Relaxed structures from a DFT study of interstitial Be at the B core of the 30° Shockley partial in BAs (F-43m)

They can include metastable forms and reference structures, such as a clean host or a free molecule. Learned potentials proposed many of the starting structures, and made any amorphous part.

The defect in the dipole's cell (As288B288Be, charge +2), relaxed in r2SCAN:
577
Lattice="18.0959 -16.6167 0.8433 17.1672 16.6167 -0.6945 0 0 13.5337" pbc="T T T"
As 10.555 7.947 -0.263
B 12.529 8.634 -0.167
B 24.258 8.637 -0.212
B 14.575 3.107 -0.057
As 14.525 5.179 -0.113
As 20.394 5.183 -0.093
B 16.48 5.867 -0.091
B 22.334 5.876 -0.137
As 16.464 7.939 -0.103
As 22.317 7.938 -0.148
B 18.419 8.625 -0.099
As 12.549 10.718 -0.143
As 18.425 10.696 -0.075
B 14.525 11.399 -0.083
B 20.377 11.382 -0.095
As 18.502 2.418 -0.02
B 20.436 3.115 -0.043
As 14.576 13.474 -0.013
As 20.403 13.453 -0.04
B 16.55 14.169 0.009
As 16.657 -0.351 0.087
B 12.798 0.334 0.077
B 18.585 0.347 0.07
B 22.638 -2.398 0.243
As 10.905 -0.387 0.152
B 10.94 -2.472 0.256
As 24.713 -5.865 0.39
B 9.052 -5.303 0.401
As 9.053 -3.283 0.397
As 7.09 -5.937 0.498
B 26.683 -5.141 0.477
As 26.702 -3.029 0.452
B 5.176 -2.476 0.609
As 5.227 -0.374 0.743
B 28.719 -2.368 0.78
B 3.344 0.35 0.829
As 34.777 -0.355 0.973
B 32.862 0.356 1.021
As 3.547 2.433 1.008
B 5.552 3.109 1.084
As 28.859 -0.291 1.157
As 5.595 5.187 1.158
B 29.117 3.189 1.295
As 29.141 5.237 1.323
B 7.58 5.851 1.321
B 25.251 5.914 1.443
As 25.24 7.962 1.45
B 9.566 8.658 1.393
As 9.648 2.363 1.5
As 27.185 2.527 1.487
As 11.564 5.17 1.497
As 23.32 5.199 1.541
As 13.517 7.945 1.542
As 21.429 2.427 1.646
B 11.607 3.091 1.565
B 23.353 3.133 1.586
As 17.466 5.177 1.61
B 13.528 5.867 1.559
B 19.413 5.867 1.599
As 19.395 7.934 1.588
B 15.482 8.631 1.584
B 21.342 8.621 1.557
As 15.495 10.706 1.61
As 21.342 10.683 1.576
B 17.458 11.393 1.627
As 8.094 -0.566 1.747
B 21.519 0.357 1.734
As 15.571 2.414 1.661
B 17.514 3.108 1.66
As 17.499 13.467 1.69
B 19.457 14.161 1.679
B 17.753 -13.473 1.845
As 13.745 -0.361 1.803
As 19.591 -0.347 1.762
As 25.4 -0.292 1.762
B 9.904 0.312 1.81
B 15.674 0.344 1.77
As 15.796 -14.171 1.855
As 17.799 -11.402 1.907
B 19.761 -10.714 1.925
B 15.866 -7.944 1.946
As 15.849 -5.877 1.934
B 17.795 -5.185 1.923
As 11.913 -3.144 1.949
As 17.747 -3.115 1.873
B 13.838 -2.432 1.885
B 19.689 -2.418 1.872
B 13.917 -10.696 1.958
As 13.92 -8.635 1.976
As 19.778 -8.64 1.95
B 21.742 -7.954 1.993
As 21.734 -5.876 1.976
B 11.946 -5.211 1.99
B 23.695 -5.178 2.039
As 23.665 -3.098 1.972
B 25.613 -2.355 2.031
As 25.696 -8.666 2.143
B 10.024 -7.98 2.078
As 10.016 -5.931 2.085
B 8.07 -2.571 2.079
As 27.682 -5.858 2.215
B 6.118 -5.256 2.214
B 27.171 0.574 2.17
As 6.13 -3.203 2.251
B 29.666 -5.193 2.379
B 6.347 0.314 2.412
As 29.711 -3.113 2.457
B 31.714 -2.437 2.529
As 2.385 -0.362 2.503
B 0.468 0.35 2.551
As 31.908 -0.353 2.697
B 30.032 0.354 2.778
As 6.555 2.383 2.769
As 30.085 2.457 2.927
B 28.17 5.925 3.035
B 8.577 3.026 3.095
B 26.207 3.291 3.137
As 8.578 5.135 3.058
As 26.208 5.295 3.131
As 10.554 7.951 3.121
B 10.553 5.852 3.153
B 22.34 5.877 3.244
As 22.32 7.938 3.235
B 12.528 8.638 3.219
B 24.266 8.627 3.171
As 12.545 10.723 3.243
As 12.618 2.402 3.306
As 24.325 2.465 3.277
B 14.57 3.104 3.329
B 20.443 3.113 3.334
As 14.522 5.177 3.271
As 20.399 5.181 3.289
B 16.479 5.867 3.292
As 16.463 7.939 3.279
B 18.419 8.626 3.283
As 18.428 10.698 3.307
B 14.521 11.401 3.305
B 20.383 11.384 3.287
As 20.417 13.457 3.34
B 18.605 0.347 3.444
B 24.353 0.377 3.388
As 18.509 2.418 3.361
As 14.566 13.476 3.377
B 16.54 14.169 3.4
As 18.704 -14.176 3.525
As 16.675 -0.35 3.466
As 22.471 -0.333 3.456
B 12.739 0.333 3.481
B 14.852 -13.462 3.574
B 20.68 -13.479 3.55
As 14.882 -11.394 3.629
As 20.733 -11.406 3.617
B 16.832 -10.706 3.609
As 16.842 -8.636 3.633
B 18.796 -7.948 3.637
As 18.78 -5.877 3.624
B 14.869 -5.189 3.625
B 20.734 -5.186 3.645
As 14.824 -3.121 3.579
As 20.687 -3.115 3.586
B 10.927 -2.459 3.643
B 16.758 -2.421 3.551
B 22.63 -2.403 3.606
As 10.808 -0.394 3.557
B 22.71 -10.727 3.68
As 11.005 -8.648 3.744
As 22.732 -8.644 3.701
B 12.946 -7.95 3.68
As 12.931 -5.889 3.671
B 24.705 -7.957 3.798
As 24.713 -5.86 3.764
B 9.028 -5.239 3.791
As 9.015 -3.172 3.79
As 26.706 -3.033 3.807
As 7.089 -5.933 3.883
B 26.687 -5.138 3.856
B 5.206 -2.48 3.989
B 27.234 0.57 3.994
B 28.738 -2.387 4.14
As 5.342 -0.393 4.1
B 3.415 0.341 4.183
As 34.752 -0.355 4.382
As 28.99 -0.315 4.416
B 32.831 0.354 4.432
As 3.56 2.427 4.383
B 5.559 3.102 4.456
As 5.599 5.184 4.535
B 29.136 3.197 4.644
As 27.216 2.519 4.712
As 29.147 5.242 4.695
B 7.582 5.849 4.702
B 9.564 8.661 4.78
As 9.621 2.353 4.889
As 11.558 5.164 4.881
As 23.317 5.203 4.931
B 13.525 5.862 4.943
B 25.25 5.917 4.854
As 13.516 7.941 4.924
As 25.24 7.964 4.853
B 21.34 8.619 4.94
As 25.525 -0.277 5
As 15.575 2.414 5.041
As 21.424 2.429 5.033
B 11.594 3.081 4.95
B 17.516 3.108 5.039
B 23.347 3.138 4.967
As 17.467 5.178 4.992
B 19.414 5.867 4.98
As 19.394 7.934 4.97
B 15.482 8.628 4.967
As 15.497 10.703 4.992
As 21.338 10.68 4.962
B 17.461 11.392 5.009
B 15.685 0.344 5.139
B 21.499 0.358 5.125
As 17.505 13.465 5.068
B 19.465 14.16 5.057
As 15.788 -14.171 5.245
B 17.749 -13.473 5.235
B 19.683 -2.417 5.25
As 13.762 -0.36 5.167
As 19.579 -0.346 5.159
B 9.797 0.299 5.247
As 17.797 -11.401 5.292
B 13.92 -10.693 5.337
B 19.76 -10.712 5.309
As 19.778 -8.638 5.333
B 15.867 -7.943 5.329
As 15.848 -5.877 5.318
B 17.794 -5.184 5.306
As 11.917 -3.145 5.326
As 17.743 -3.115 5.257
As 23.676 -3.086 5.33
B 13.842 -2.432 5.264
As 13.922 -8.633 5.359
B 21.744 -7.951 5.376
As 10.018 -5.933 5.449
As 21.737 -5.872 5.355
B 11.948 -5.211 5.368
B 23.701 -5.17 5.415
B 25.635 -2.338 5.385
As 25.696 -8.667 5.522
B 10.025 -7.981 5.45
B 8.043 -2.565 5.547
As 27.676 -5.851 5.598
B 6.113 -5.261 5.602
As 6.116 -3.212 5.651
B 29.658 -5.187 5.77
As 29.694 -3.102 5.849
B 31.692 -2.43 5.923
As 8.034 -0.561 5.912
As 2.416 -0.363 5.863
B 6.233 0.332 5.852
B 0.5 0.35 5.915
As 31.811 -0.339 6.111
B 29.863 0.39 6.193
As 6.529 2.394 6.163
As 30.037 2.47 6.314
As 8.574 5.136 6.444
B 28.177 5.912 6.416
B 8.567 3.03 6.482
B 26.271 3.12 6.503
As 26.244 5.205 6.506
B 10.552 5.85 6.536
As 10.555 7.947 6.501
As 24.346 2.456 6.644
B 22.334 5.877 6.628
As 22.318 7.939 6.62
B 12.529 8.634 6.6
B 24.258 8.638 6.555
As 12.549 10.718 6.621
B 24.486 0.397 6.698
As 12.627 2.403 6.685
As 18.502 2.418 6.745
B 14.575 3.107 6.71
B 20.436 3.116 6.714
As 14.525 5.178 6.654
As 20.394 5.184 6.673
B 16.481 5.867 6.675
As 16.464 7.939 6.663
B 18.419 8.625 6.667
As 18.425 10.696 6.691
B 14.525 11.399 6.684
B 20.378 11.381 6.672
As 20.403 13.452 6.727
As 22.545 -0.33 6.802
B 12.798 0.333 6.844
B 18.585 0.348 6.827
As 14.576 13.474 6.751
B 16.55 14.168 6.776
As 18.715 -14.176 6.904
B 20.688 -13.481 6.928
B 16.756 -2.421 6.936
As 10.905 -0.387 6.919
As 16.657 -0.35 6.854
B 14.83 -13.468 6.961
As 14.874 -11.397 7.013
As 20.737 -11.408 6.997
B 16.829 -10.709 6.994
As 16.841 -8.637 7.016
B 18.797 -7.948 7.02
As 18.782 -5.876 7.006
B 14.865 -5.189 7.01
B 20.739 -5.185 7.024
As 14.821 -3.121 6.965
As 20.685 -3.112 6.96
B 10.94 -2.472 7.023
B 22.63 -2.394 6.953
B 22.713 -10.732 7.061
As 10.999 -8.649 7.128
As 22.732 -8.647 7.082
B 12.943 -7.952 7.064
As 12.925 -5.889 7.055
As 24.712 -5.866 7.14
B 24.706 -7.963 7.181
B 9.052 -5.303 7.168
B 26.679 -5.135 7.248
As 9.053 -3.283 7.164
As 26.694 -3.017 7.188
As 7.09 -5.936 7.266
B 5.176 -2.476 7.375
As 5.227 -0.374 7.509
B 28.715 -2.368 7.551
B 3.344 0.35 7.595
As 34.778 -0.355 7.739
B 32.862 0.356 7.784
As 3.547 2.433 7.775
As 28.872 -0.293 7.92
B 5.552 3.108 7.85
As 5.595 5.186 7.924
B 29.123 3.188 8.059
As 29.142 5.238 8.088
B 7.581 5.848 8.088
As 27.187 2.533 8.246
B 25.253 5.914 8.208
As 25.24 7.963 8.217
B 9.567 8.653 8.159
As 9.648 2.363 8.266
B 11.607 3.09 8.331
B 23.355 3.13 8.341
As 11.564 5.169 8.263
As 23.321 5.201 8.307
B 13.528 5.866 8.326
As 13.517 7.944 8.308
B 21.342 8.621 8.324
As 21.342 10.683 8.344
As 15.571 2.414 8.428
As 21.427 2.436 8.407
B 17.515 3.108 8.425
As 17.467 5.177 8.377
B 19.413 5.867 8.365
As 19.395 7.934 8.355
B 15.482 8.63 8.351
As 15.496 10.705 8.376
B 17.459 11.393 8.394
B 19.458 14.161 8.446
As 8.094 -0.566 8.514
As 19.587 -0.344 8.523
As 25.427 -0.25 8.461
B 15.674 0.344 8.536
B 21.516 0.366 8.463
As 17.5 13.467 8.456
As 15.797 -14.17 8.62
B 17.754 -13.473 8.612
As 17.749 -3.114 8.641
B 19.696 -2.413 8.63
As 13.745 -0.361 8.57
B 9.904 0.312 8.576
As 17.799 -11.402 8.673
B 13.918 -10.696 8.724
B 19.762 -10.715 8.691
As 13.921 -8.634 8.743
As 19.777 -8.641 8.716
B 15.868 -7.944 8.712
As 15.85 -5.876 8.701
As 21.728 -5.883 8.738
B 17.797 -5.184 8.689
As 11.913 -3.144 8.717
As 23.629 -3.144 8.671
B 13.838 -2.432 8.653
B 10.024 -7.98 8.844
B 21.743 -7.961 8.759
B 11.946 -5.211 8.757
B 23.7 -5.216 8.807
B 8.07 -2.572 8.846
B 25.614 -2.359 8.794
As 25.696 -8.67 8.906
As 10.016 -5.931 8.852
B 27.194 0.575 8.933
As 27.685 -5.864 8.975
B 6.118 -5.256 8.981
As 6.13 -3.203 9.018
B 29.669 -5.196 9.147
As 29.719 -3.115 9.218
B 6.347 0.314 9.178
B 31.72 -2.437 9.296
As 2.386 -0.362 9.27
B 0.468 0.35 9.318
As 31.914 -0.352 9.463
B 30.039 0.357 9.541
As 6.555 2.382 9.536
As 30.09 2.46 9.692
As 8.579 5.134 9.825
B 28.172 5.923 9.802
B 8.577 3.025 9.861
B 26.217 3.291 9.901
As 26.208 5.298 9.897
B 10.554 5.85 9.919
As 10.556 7.947 9.886
B 24.266 8.627 9.939
As 24.328 2.486 10.045
As 14.523 5.177 10.038
B 22.341 5.875 10.011
As 16.464 7.938 10.046
As 22.321 7.938 10.003
B 12.529 8.636 9.986
As 12.548 10.721 10.009
B 24.361 0.399 10.14
As 12.618 2.401 10.072
As 18.508 2.418 10.128
B 14.57 3.104 10.096
B 20.443 3.112 10.101
As 20.399 5.182 10.056
B 16.479 5.866 10.059
B 18.419 8.626 10.051
As 18.428 10.698 10.074
B 14.523 11.4 10.072
B 20.383 11.385 10.054
As 14.57 13.475 10.143
As 20.417 13.457 10.107
As 16.676 -0.349 10.233
As 22.429 -0.289 10.221
B 12.739 0.333 10.248
B 18.608 0.349 10.211
B 16.543 14.169 10.166
As 18.704 -14.177 10.292
B 14.857 -13.46 10.34
B 20.68 -13.48 10.317
As 14.825 -3.121 10.346
B 16.761 -2.42 10.319
Be 24.52 -1.603 10.297
As 10.808 -0.394 10.323
As 14.884 -11.392 10.395
As 20.733 -11.408 10.384
B 16.835 -10.705 10.376
B 22.71 -10.73 10.447
As 16.844 -8.634 10.4
B 12.946 -7.95 10.447
B 18.8 -7.946 10.404
As 12.931 -5.889 10.438
As 18.782 -5.872 10.391
B 14.87 -5.189 10.393
B 20.745 -5.187 10.413
As 20.682 -3.113 10.356
B 10.926 -2.46 10.41
B 22.64 -2.405 10.37
As 11.005 -8.648 10.511
As 22.731 -8.648 10.468
As 24.715 -5.875 10.532
B 24.707 -7.969 10.565
As 7.089 -5.933 10.65
B 9.028 -5.239 10.558
B 26.689 -5.168 10.623
As 9.014 -3.172 10.557
As 26.748 -3.066 10.594
B 27.258 0.581 10.746
B 5.206 -2.48 10.756
B 28.772 -2.378 10.909
As 5.342 -0.393 10.867
B 3.415 0.34 10.95
As 34.754 -0.355 11.149
As 3.56 2.426 11.15
As 29.009 -0.312 11.185
B 32.833 0.355 11.2
B 5.559 3.101 11.223
As 5.599 5.183 11.303
B 29.144 3.197 11.411
As 27.222 2.528 11.482
As 29.149 5.243 11.463
B 7.583 5.847 11.47
B 9.566 8.653 11.544
As 11.558 5.163 11.648
B 25.251 5.916 11.622
As 25.239 7.964 11.62
As 9.621 2.353 11.656
B 11.594 3.081 11.717
B 23.349 3.131 11.747
As 23.319 5.201 11.699
B 13.525 5.862 11.71
B 19.414 5.866 11.748
As 13.516 7.941 11.692
As 19.394 7.933 11.737
B 15.482 8.628 11.734
B 21.34 8.619 11.707
As 21.338 10.68 11.729
As 25.591 -0.244 11.844
As 15.575 2.414 11.808
As 21.422 2.434 11.806
B 17.517 3.108 11.808
As 17.467 5.178 11.759
As 15.498 10.702 11.759
B 17.461 11.392 11.776
As 17.505 13.465 11.836
B 19.465 14.16 11.824
As 13.762 -0.36 11.934
As 19.575 -0.345 11.932
B 15.685 0.344 11.906
B 21.497 0.361 11.928
As 15.79 -14.171 12.013
B 17.75 -13.473 12.002
As 17.747 -3.115 12.024
B 13.841 -2.432 12.03
B 19.693 -2.415 12.029
B 9.796 0.299 12.014
As 17.797 -11.401 12.059
B 13.922 -10.693 12.104
B 19.761 -10.713 12.077
As 13.923 -8.632 12.126
As 19.778 -8.638 12.101
B 21.745 -7.956 12.144
B 15.868 -7.943 12.096
As 15.849 -5.876 12.085
As 21.735 -5.877 12.128
B 11.948 -5.211 12.135
B 17.796 -5.184 12.075
As 11.917 -3.145 12.093
B 10.025 -7.981 12.217
As 10.018 -5.933 12.216
B 23.708 -5.202 12.186
As 23.677 -3.119 12.161
B 25.664 -2.366 12.174
As 25.697 -8.67 12.292
B 8.043 -2.565 12.314
As 27.682 -5.862 12.371
B 6.113 -5.261 12.369
As 6.116 -3.212 12.418
B 29.663 -5.189 12.535
As 29.705 -3.105 12.624
As 2.417 -0.363 12.631
B 6.233 0.332 12.619
B 31.7 -2.43 12.688
As 8.034 -0.561 12.679
B 0.5 0.35 12.683
As 31.814 -0.339 12.879
As 6.529 2.394 12.93
B 29.865 0.39 12.971
As 30.038 2.47 13.086
B 8.567 3.03 13.249
As 8.574 5.136 13.212
B 28.177 5.911 13.184
B 26.27 3.118 13.28
As 26.244 5.204 13.275
B 10.552 5.85 13.304
As 24.346 2.451 13.426
B 24.482 0.39 13.536
As 12.627 2.403 13.452
As 22.545 -0.335 13.596
As 18.715 -14.176 13.671
B 14.831 -13.468 13.729
B 20.688 -13.481 13.695
As 14.821 -3.121 13.73
As 20.69 -3.112 13.741
B 16.756 -2.421 13.704
As 14.875 -11.397 13.781
As 20.737 -11.408 13.765
B 16.829 -10.708 13.761
B 22.713 -10.732 13.828
As 16.841 -8.637 13.784
B 12.943 -7.953 13.831
B 18.797 -7.948 13.788
As 12.925 -5.889 13.822
As 18.783 -5.876 13.775
B 14.865 -5.189 13.777
B 20.74 -5.186 13.798
As 10.999 -8.649 13.895
As 22.733 -8.647 13.852
B 24.706 -7.963 13.949
